Relaxed structures from a DFT study of N on Te's site at the Te core of the 30° Shockley partial in CdTe (F-43m)

They can include metastable forms and reference structures, such as a clean host or a free molecule. Learned potentials proposed many of the starting structures, and made any amorphous part.

The defect in the dipole's cell (Cd288NTe287, net moment 1 μB), relaxed in r2SCAN:
576
Lattice="24.8616 -22.7179 1.0841 23.4425 22.7179 -1.3517 0 0 18.5481" pbc="T T T"
Cd 33.174 11.878 -0.659
Cd 17.089 11.748 -0.553
Te 17.128 14.612 -0.552
Te 27.88 7.08 -0.457
Cd 22.466 7.979 -0.451
Cd 30.534 8.06 -0.529
Te 22.473 10.827 -0.49
Te 30.517 10.885 -0.549
Cd 25.149 11.789 -0.488
Te 25.183 14.629 -0.462
Cd 19.821 15.546 -0.472
Cd 27.863 15.604 -0.499
Cd 27.945 4.249 -0.362
Te 19.891 18.399 -0.39
Te 27.925 18.436 -0.418
Cd 22.59 19.363 -0.37
Te 30.873 -0.516 -0.134
Cd 25.511 0.456 -0.144
Cd 33.484 0.51 -0.137
Cd 17.389 0.427 0.017
Cd 31.102 -3.357 0.105
Cd 23.016 -3.328 0.07
Te 20.36 -4.275 0.152
Te 36.625 -4.213 0.201
Te 17.77 -8.062 0.349
Cd 36.602 -7.101 0.319
Cd 15.018 -3.381 0.497
Cd 39.337 -3.39 0.606
Te 9.73 -8.025 0.745
Cd 12.39 -7.031 0.663
Te 12.344 -4.227 0.84
Cd 7.164 -3.289 0.877
Te 14.936 -0.62 0.949
Te 39.601 -0.51 0.913
Te 47.608 -0.509 0.85
Cd 44.961 0.457 0.915
Te 7.369 -0.467 1.035
Cd 4.718 0.476 1.113
Te 4.906 3.315 1.325
Cd 39.954 4.374 1.324
Cd 7.651 4.17 1.399
Te 39.925 7.176 1.411
Cd 12.238 0.279 1.537
Te 12.94 3.14 1.547
Te 7.666 7.044 1.451
Cd 37.238 0.752 1.566
Te 37.252 3.508 1.635
Cd 10.356 7.982 1.551
Cd 34.53 8.123 1.628
Te 34.523 10.931 1.647
Cd 13.067 11.778 1.635
Te 15.715 6.933 1.723
Cd 15.656 4.027 1.78
Te 31.892 7.108 1.785
Cd 18.385 7.917 1.815
Te 18.427 10.786 1.767
Te 26.513 10.866 1.827
Cd 21.107 11.745 1.825
Cd 29.181 11.855 1.773
Te 21.154 14.599 1.844
Te 29.218 14.685 1.808
Te 21.249 3.277 1.926
Cd 31.928 4.288 1.866
Te 23.852 7.069 1.871
Cd 26.52 8.029 1.858
Cd 23.838 15.564 1.858
Te 23.908 18.407 1.94
Cd 26.599 19.382 1.906
Te 29.302 3.284 1.962
Cd 23.912 4.23 1.962
Te 26.867 -0.501 2.189
Te 34.871 -0.507 2.194
Cd 21.537 0.453 2.197
Cd 29.514 0.458 2.169
Te 18.911 -0.518 2.268
Cd 24.415 -18.458 2.442
Te 24.383 -4.269 2.394
Te 32.496 -4.272 2.44
Cd 27.05 -3.336 2.377
Te 21.725 -19.431 2.515
Te 24.476 -15.62 2.531
Cd 27.167 -14.674 2.502
Te 27.18 -11.829 2.528
Cd 29.87 -10.905 2.541
Te 29.854 -8.051 2.497
Cd 24.455 -7.104 2.493
Cd 32.539 -7.136 2.548
Cd 35.187 -3.378 2.484
Cd 19.008 -3.341 2.482
Cd 19.177 -14.632 2.625
Te 35.24 -11.866 2.615
Cd 21.823 -10.871 2.577
Te 21.784 -8.043 2.56
Te 19.145 -11.815 2.673
Te 37.947 -8.061 2.652
Cd 16.453 -7.212 2.719
Te 16.425 -4.421 2.724
Cd 40.646 -7.166 2.847
Cd 13.76 -10.86 2.857
Te 13.751 -8.053 2.924
Te 40.705 -4.296 2.924
Cd 43.423 -3.375 3.015
Cd 8.446 -6.996 3.071
Cd 11.102 -2.721 3.078
Te 8.541 -4.18 3.161
N 11.108 -0.543 3.189
Te 43.606 -0.525 3.226
Cd 40.994 0.508 3.24
Cd 9.087 0.239 3.283
Te 3.296 -0.494 3.377
Cd 0.65 0.468 3.442
Te 41.187 3.313 3.627
Te 9.019 3.171 3.665
Cd 38.584 8.116 3.746
Cd 11.704 4.194 3.895
Te 11.699 7.051 3.88
Te 35.898 7.207 3.937
Cd 35.854 4.412 3.969
Cd 14.399 7.936 4.033
Te 14.409 10.814 3.961
Cd 33.174 11.88 3.971
Te 17.164 3.224 4.117
Te 19.794 7.036 4.14
Cd 30.535 8.06 4.105
Te 22.472 10.829 4.145
Te 30.517 10.884 4.085
Cd 17.091 11.748 4.08
Cd 25.148 11.789 4.145
Te 17.129 14.612 4.083
Cd 27.857 15.603 4.126
Te 33.282 3.315 4.192
Cd 19.83 4.185 4.222
Te 27.88 7.081 4.177
Cd 22.469 7.983 4.183
Te 25.178 14.628 4.172
Cd 19.822 15.545 4.163
Te 19.891 18.398 4.246
Te 27.914 18.433 4.214
Te 25.293 3.288 4.291
Cd 27.945 4.25 4.272
Cd 22.591 19.362 4.264
Te 14.862 -0.636 4.366
Te 22.881 -0.496 4.528
Te 30.872 -0.513 4.505
Cd 17.463 0.41 4.543
Cd 25.526 0.462 4.505
Cd 33.484 0.51 4.502
Cd 28.433 -18.465 4.729
Te 28.422 -4.274 4.707
Cd 31.099 -3.353 4.743
Cd 23.031 -3.327 4.716
Te 25.728 -19.415 4.754
Cd 20.436 -18.447 4.842
Te 28.498 -15.618 4.815
Cd 31.206 -14.704 4.848
Cd 25.834 -10.885 4.845
Te 25.807 -8.045 4.816
Cd 28.486 -7.119 4.808
Te 20.38 -4.278 4.801
Te 36.624 -4.217 4.839
Te 20.472 -15.619 4.938
Cd 23.155 -14.662 4.855
Te 23.153 -11.827 4.894
Te 31.217 -11.845 4.86
Cd 33.911 -10.926 4.938
Te 33.915 -8.054 4.875
Cd 20.439 -7.101 4.889
Cd 17.811 -10.909 5.02
Te 17.793 -8.099 5.045
Cd 36.599 -7.106 4.955
Cd 15.037 -3.36 4.999
Cd 12.052 -0.038 5.085
Te 15.114 -11.791 5.165
Cd 12.388 -7.01 5.212
Te 12.337 -4.204 5.248
Cd 39.336 -3.392 5.243
Te 9.734 -8.025 5.372
Cd 7.151 -3.284 5.465
Te 7.33 -0.463 5.502
Te 47.61 -0.51 5.489
Te 39.601 -0.511 5.553
Cd 44.963 0.457 5.555
Cd 4.69 0.48 5.669
Te 4.913 3.312 5.949
Cd 7.668 4.162 5.953
Cd 39.953 4.373 5.963
Te 13.035 2.995 6.086
Te 7.676 7.038 6.067
Te 39.925 7.175 6.051
Cd 37.237 0.751 6.206
Cd 10.38 7.943 6.226
Te 37.251 3.506 6.275
Cd 34.534 8.134 6.264
Te 34.529 10.944 6.279
Cd 13.064 11.774 6.268
Cd 15.65 4.045 6.39
Te 15.735 6.948 6.355
Te 31.896 7.114 6.421
Te 18.434 10.797 6.403
Cd 29.169 11.824 6.41
Te 29.18 14.651 6.443
Cd 31.929 4.293 6.503
Te 23.85 7.063 6.505
Cd 18.399 7.929 6.451
Cd 26.517 8.018 6.494
Te 26.5 10.852 6.463
Cd 21.113 11.753 6.462
Te 21.158 14.606 6.481
Cd 23.843 15.57 6.493
Cd 26.603 19.396 6.537
Te 21.247 3.282 6.558
Te 29.304 3.288 6.599
Cd 23.912 4.223 6.597
Te 23.913 18.413 6.576
Te 26.874 -0.499 6.837
Te 34.869 -0.507 6.834
Cd 21.472 0.453 6.806
Cd 29.52 0.464 6.813
Te 18.832 -0.496 6.877
Te 24.387 -4.267 7.044
Cd 27.054 -3.334 7.019
Cd 24.411 -18.458 7.076
Cd 27.162 -14.672 7.13
Te 29.851 -8.047 7.132
Cd 24.459 -7.102 7.137
Te 32.494 -4.268 7.077
Cd 35.186 -3.378 7.12
Cd 18.983 -3.318 7.09
Te 21.722 -19.43 7.153
Te 24.473 -15.62 7.168
Te 27.176 -11.826 7.163
Cd 21.826 -10.868 7.221
Cd 29.865 -10.9 7.169
Te 21.788 -8.041 7.21
Cd 32.536 -7.132 7.179
Cd 19.18 -14.642 7.274
Te 35.246 -11.894 7.262
Te 19.154 -11.827 7.336
Te 37.947 -8.064 7.287
Cd 16.412 -7.11 7.332
Te 16.359 -4.308 7.316
Cd 13.757 -10.809 7.481
Te 13.721 -7.995 7.527
Cd 40.646 -7.168 7.482
Te 40.705 -4.297 7.56
Cd 11.102 -3.21 7.629
Cd 8.406 -7.072 7.701
Cd 43.423 -3.376 7.65
Te 11.321 -0.44 7.731
Te 8.439 -4.262 7.783
Cd 8.683 0.384 7.85
Te 43.607 -0.525 7.864
Cd 40.996 0.51 7.879
Te 3.329 -0.481 7.993
Cd 0.673 0.462 8.073
Te 8.956 3.243 8.303
Te 41.187 3.316 8.267
Cd 11.748 3.963 8.389
Cd 38.583 8.134 8.376
Te 11.718 6.903 8.515
Cd 35.853 4.418 8.606
Te 35.899 7.213 8.573
Cd 14.371 7.925 8.645
Te 14.403 10.804 8.594
Cd 33.176 11.872 8.609
Te 17.178 3.227 8.742
Cd 30.536 8.055 8.743
Te 30.518 10.88 8.723
Cd 17.086 11.746 8.712
Te 17.128 14.611 8.719
Te 33.282 3.317 8.83
Te 19.808 7.045 8.775
Te 27.88 7.078 8.814
Cd 22.482 7.99 8.819
Te 22.477 10.836 8.782
Cd 25.153 11.793 8.783
Te 25.177 14.633 8.81
Cd 19.821 15.547 8.798
Cd 27.855 15.607 8.766
Te 25.291 3.287 8.929
Cd 19.829 4.192 8.854
Cd 27.943 4.247 8.909
Te 19.893 18.401 8.883
Te 27.907 18.44 8.852
Cd 22.593 19.364 8.901
Te 14.836 -0.565 8.956
Te 22.846 -0.488 9.142
Te 30.872 -0.512 9.149
Cd 25.499 0.457 9.135
Cd 33.484 0.512 9.142
Cd 17.415 0.382 9.217
Cd 28.431 -18.464 9.345
Cd 23.008 -3.319 9.348
Te 25.73 -19.418 9.384
Te 28.494 -15.617 9.442
Cd 31.197 -14.698 9.447
Cd 28.488 -7.118 9.447
Te 20.348 -4.257 9.425
Te 28.422 -4.272 9.35
Cd 31.1 -3.352 9.383
Cd 20.437 -18.447 9.483
Cd 23.157 -14.659 9.494
Te 23.155 -11.825 9.538
Te 31.217 -11.839 9.484
Cd 25.836 -10.884 9.485
Te 25.809 -8.043 9.46
Te 33.916 -8.041 9.506
Cd 20.422 -7.082 9.521
Te 36.626 -4.214 9.474
Te 20.474 -15.619 9.588
Cd 33.908 -10.908 9.557
Cd 36.603 -7.103 9.589
Cd 17.798 -10.864 9.65
Te 17.76 -8.048 9.654
Cd 15.041 -3.239 9.653
Te 15.108 -11.771 9.786
Cd 12.404 -7.041 9.881
Cd 39.338 -3.391 9.88
Te 9.737 -8.033 10.008
Te 12.378 -4.24 9.964
Cd 7.149 -3.296 10.113
Te 47.624 -0.508 10.122
Te 7.299 -0.462 10.213
Te 39.603 -0.51 10.19
Cd 44.974 0.453 10.189
Cd 4.654 0.484 10.331
Te 4.889 3.319 10.585
Cd 7.607 4.251 10.571
Cd 39.954 4.387 10.599
Te 7.66 7.102 10.696
Te 39.922 7.191 10.685
Cd 37.243 0.759 10.844
Te 13.117 3.178 10.839
Cd 10.38 7.966 10.775
Te 37.253 3.515 10.912
Cd 34.531 8.129 10.903
Te 34.528 10.939 10.92
Cd 13.07 11.781 10.9
Cd 15.773 4.164 11.012
Te 15.759 7.032 10.989
Te 18.445 10.829 11.04
Cd 29.173 11.829 11.046
Cd 31.925 4.288 11.141
Te 23.855 7.07 11.145
Te 31.894 7.109 11.06
Cd 18.437 7.97 11.082
Cd 26.523 8.022 11.132
Te 26.505 10.858 11.101
Cd 21.127 11.769 11.098
Te 21.162 14.619 11.118
Te 29.184 14.658 11.08
Cd 23.847 15.577 11.133
Te 21.253 3.293 11.196
Te 29.298 3.286 11.238
Cd 23.917 4.231 11.235
Te 23.913 18.419 11.216
Cd 26.602 19.399 11.182
Cd 13.612 0.326 11.266
Cd 29.499 0.459 11.449
Te 18.862 -0.487 11.529
Te 26.848 -0.498 11.474
Te 34.876 -0.503 11.47
Cd 21.503 0.467 11.454
Cd 24.416 -18.46 11.708
Te 24.369 -4.26 11.677
Te 32.499 -4.268 11.714
Cd 19 -3.309 11.748
Cd 27.041 -3.333 11.656
Te 21.728 -19.435 11.788
Te 24.481 -15.622 11.802
Cd 27.17 -14.673 11.765
Te 27.183 -11.828 11.798
Cd 29.872 -10.903 11.801
Te 21.772 -8.028 11.842
Te 29.857 -8.049 11.767
Cd 24.447 -7.096 11.773
Cd 32.541 -7.131 11.817
Cd 35.19 -3.375 11.757
Cd 19.173 -14.613 11.909
Te 35.249 -11.877 11.875
Cd 21.819 -10.858 11.856
Te 37.951 -8.059 11.923
Te 16.362 -4.285 11.942
Te 19.138 -11.794 11.969
Cd 16.415 -7.098 11.976
Cd 13.764 -10.838 12.124
Cd 40.651 -7.164 12.119
Te 13.739 -8.025 12.184
Te 40.709 -4.294 12.197
Cd 8.414 -7.08 12.335
Cd 43.427 -3.374 12.289
Cd 11.112 -3.267 12.326
Te 8.441 -4.26 12.428
Te 43.616 -0.523 12.501
Cd 8.589 0.549 12.532
Cd 41.003 0.511 12.512
Te 11.205 -0.456 12.622
Te 3.321 -0.478 12.66
Cd 0.664 0.464 12.72
Te 41.191 3.317 12.897
Te 8.942 3.355 12.915
Cd 38.585 8.138 13.02
Cd 11.702 4.202 13.056
Te 11.698 7.064 13.135
Cd 35.854 4.421 13.243
Te 35.901 7.217 13.213
Te 14.41 10.833 13.237
Cd 33.176 11.87 13.249
Cd 14.398 7.958 13.298
Te 17.206 3.286 13.391
Te 19.814 7.068 13.417
Cd 30.534 8.054 13.382
Te 22.482 10.845 13.421
Te 30.517 10.88 13.36
Cd 17.096 11.76 13.356
Cd 25.159 11.799 13.422
Te 17.133 14.623 13.359
Te 25.183 14.638 13.448
Cd 19.827 15.553 13.44
Cd 27.861 15.612 13.407
Te 33.284 3.319 13.467
Cd 19.876 4.223 13.504
Cd 27.939 4.245 13.549
Te 27.878 7.077 13.454
Cd 22.492 8.001 13.46
Te 19.896 18.405 13.523
Te 27.917 18.446 13.492
Cd 22.596 19.368 13.544
Te 25.284 3.286 13.57
Te 14.927 -0.5 13.788
Te 22.823 -0.483 13.812
Te 30.871 -0.512 13.777
Cd 17.544 0.489 13.849
Cd 25.482 0.456 13.783
Cd 33.483 0.513 13.774
Te 25.723 -19.417 14.024
Cd 28.419 -18.457 13.989
Te 28.422 -4.276 13.979
Cd 31.098 -3.353 14.016
Cd 23.006 -3.314 13.991
Cd 20.442 -18.448 14.114
Te 28.497 -15.612 14.083
Cd 23.163 -14.662 14.127
Cd 31.194 -14.68 14.103
Te 31.218 -11.825 14.128
Cd 25.841 -10.887 14.118
Te 25.811 -8.046 14.086
Te 33.92 -8.048 14.142
Cd 28.491 -7.123 14.081
Te 20.342 -4.252 14.083
Te 36.627 -4.214 14.111
Te 20.478 -15.619 14.208
Te 23.159 -11.827 14.163
Cd 33.917 -10.919 14.19
Cd 20.418 -7.081 14.164
Cd 36.605 -7.103 14.227
Cd 15.015 -3.28 14.248
Cd 17.791 -10.833 14.293
Te 17.745 -8.012 14.314
Te 15.109 -11.766 14.441
Cd 12.417 -7.089 14.532
Cd 39.339 -3.39 14.516
Te 9.737 -8.033 14.649
Te 12.389 -4.276 14.638
Cd 7.157 -3.287 14.764
Te 39.602 -0.509 14.821
Te 47.628 -0.505 14.773
Cd 44.977 0.456 14.831
Te 7.31 -0.451 14.883
Cd 4.656 0.483 15.001
Cd 12.554 0.432 15.054
Te 4.881 3.321 15.224
Cd 7.593 4.254 15.242
Cd 39.956 4.376 15.233
Te 7.656 7.104 15.348
Te 39.927 7.179 15.318
Te 12.997 3.254 15.422
Cd 37.239 0.753 15.474
Te 37.253 3.509 15.546
Cd 10.365 7.988 15.461
Cd 34.534 8.138 15.541
Cd 13.07 11.786 15.547
Te 15.734 6.986 15.634
Te 34.532 10.949 15.562
Cd 15.725 4.1 15.659
Te 31.897 7.115 15.698
Cd 18.41 7.945 15.727
Te 18.437 10.809 15.681
Te 26.502 10.855 15.74
Cd 21.119 11.759 15.738
Cd 29.171 11.828 15.684
Te 29.187 14.657 15.718
Cd 31.928 4.294 15.777
Te 23.849 7.062 15.786
Cd 26.516 8.019 15.771
Te 21.163 14.612 15.758
Cd 23.848 15.574 15.773
Cd 26.609 19.398 15.826
Te 21.242 3.282 15.85
Te 29.302 3.288 15.874
Cd 23.912 4.222 15.881
Te 23.919 18.417 15.855
Te 26.867 -0.502 16.098
Te 34.872 -0.506 16.104
Cd 21.442 0.453 16.125
Cd 29.514 0.462 16.081
Te 18.778 -0.482 16.231
Te 24.381 -4.268 16.305
Te 32.497 -4.27 16.347
Cd 27.051 -3.337 16.288
Te 21.728 -19.431 16.426
Cd 24.417 -18.459 16.354
Te 24.48 -15.621 16.44
Cd 27.171 -14.674 16.409
Te 27.183 -11.829 16.437
Te 29.856 -8.052 16.406
Cd 24.458 -7.104 16.403
Cd 32.54 -7.134 16.45
Cd 35.188 -3.377 16.393
Cd 18.978 -3.313 16.401
Cd 19.18 -14.631 16.534
Te 35.245 -11.86 16.527
Cd 21.829 -10.868 16.486
Cd 29.873 -10.905 16.451
Te 21.786 -8.04 16.467
Te 19.151 -11.814 16.581
Te 37.95 -8.055 16.564
Cd 16.389 -7.028 16.632
Te 16.307 -4.204 16.623
Cd 13.766 -10.816 16.778
Cd 40.649 -7.162 16.759
Te 40.707 -4.293 16.835
Te 13.732 -8 16.865
Cd 43.424 -3.374 16.926
Cd 8.415 -7.07 16.979
Cd 11.147 -3.305 17.019
Te 8.452 -4.253 17.072
Te 43.607 -0.523 17.134
Cd 40.995 0.51 17.148
Cd 8.651 0.448 17.227
Te 3.339 -0.48 17.328
Te 11.297 -0.494 17.38
Cd 0.681 0.464 17.369
Te 41.188 3.315 17.536
Te 8.917 3.292 17.557
Cd 38.587 8.118 17.651
Cd 11.65 4.142 17.765
Te 11.691 7.021 17.787
Te 35.899 7.209 17.847
Cd 35.854 4.414 17.878
Cd 14.384 7.935 17.949
Te 14.405 10.812 17.875
Te 17.133 3.225 18.036
Te 33.283 3.315 18.102
Cd 19.815 4.176 18.146
Te 19.789 7.029 18.055
Te 25.293 3.285 18.208
Te 22.861 -0.497 18.42
Cd 28.433 -18.463 18.646
Te 28.425 -4.276 18.617
Te 25.732 -19.416 18.666
Te 28.496 -15.616 18.728
Te 25.811 -8.047 18.724
Cd 28.491 -7.122 18.72
Cd 20.439 -18.447 18.752
Te 20.476 -15.619 18.846
Cd 23.16 -14.663 18.764
Cd 31.199 -14.702 18.773
Te 23.158 -11.828 18.802
Te 31.217 -11.842 18.775
Cd 25.84 -10.888 18.756
Cd 33.906 -10.906 18.838
Te 33.914 -8.039 18.782
Cd 20.432 -7.101 18.791
Cd 17.803 -10.877 18.903
Te 15.117 -11.789 19.07
